crystal  space group  system  method  remark  compression modulus [GPa]  lab value
Ta2NbAl9  Fmmm  -  PET-OMat-S (machine-learned potential)  -  128  -
CdAu  P-6m2  -  revPBE  -  85  -
Si4Ge3C  P-43m  -  PET-MAD-S 1.6 (machine-learned potential)  -  102  -
trigonal Se  -  -  PBE+D3  doubtful: it relaxed to a cell whose proportions differ from the given one's by over 8%  20  bulk modulus = 9.1 GPa (hexagonal, 298 K)
ordered Ta0.5Nb0.5C  P-6m2  -  PET-OMAD-S (machine-learned potential)  -  294  -
PbLi6O5  I4mm  -  MACE-MPA-0 (machine-learned potential)  -  84  -
ordered AlSe0.75S0.25  P3m1  -  PBE+D3(BJ)  -  31  -
Ag5PBr2  R-3m  -  MACE-MPA-0 (machine-learned potential)  -  38  -
ZnSiN2  P-6m2  -  r²SCAN+D3(BJ)  -  217  -
bcc Fe  Im-3m  -  DFT (PBEsol)  -  232  bulk modulus = 173 GPa (single crystal, from single-crystal elastic constants)
CdHgS2  P3m1  -  Stillinger-Weber (force field)  -  65  -
ordered InP0.5As0.5  P-4m2  -  MACE-MPA-0 (machine-learned potential)  -  61  -
TaSi4Ge5  I-4m2  -  GFN1-xTB (tight binding)  -  78  -
ordered Cs0.5K0.5I  R-3m  under an applied pressure of 2 GPa  DFT (PBE)  -  19  -
cubic perovskite RbGeI3  -  -  RPBE  -  15  -
cubic Laves phase Al2Lu  Fd-3m  -  PET-OMat-S (machine-learned potential)  -  82  -
ordered ZnSe0.5Te0.5  P3m1  -  PET-OMat-S+D3(BJ) (machine-learned potential)  -  54  -
MoTiZnO6  Cm  -  MACE-MPA-0 (machine-learned potential)  -  87  -
In3As2Sb  Cm  -  SevenNet-0 (machine-learned potential)  -  40  -
GaFe3N  Pm-3m  -  DFT (PBEsol)  doubtful: a missing or small moment may come from starting with too little spin, or none  278  -
SnSc3C  Pm-3m  -  WC  -  109  -
ordered InSb0.75P0.25  P-43m  -  MACE-MPA-0 (machine-learned potential)  -  44  -
MoNb2CN2  P3m1  -  PET-OMAD-S (machine-learned potential)  -  277  -
TaLi2OF5  P3_1  -  SevenNet-l3i5+D3(BJ) (machine-learned potential)  -  56  -